Computed values

Task: estimate the r2SCAN result for substitutional Cl on the Ru sublattice at the Σ7 (321)/[-111] STGB in CsCl-type RuAl (Ru-site substitution at the loosest site, GB area per solute 1.00 nm²) (remark: not checked against measurements).
Answer: ΔE_seg from a substitutional site in bulk RuAl (negative = attractive) -1.64 eV

Task: estimate the r2SCAN result for Si in place of Al at the RuAl(110) / TiN(111) (Ti-terminated) coincidence interface (solute at an Al site, 1.5 Å from the interface plane, 1.64 nm² of interface per solute atom, matching 13:21 surface unit cells, rotated 11.3°, TiN at 1.7% and -1.2% strain) (remark: not checked against measurements; an idealized interface, with no sites tried inside the TiN).
Answer: ΔE_seg from a substitutional site in bulk RuAl (negative = attractive) -0.27 eV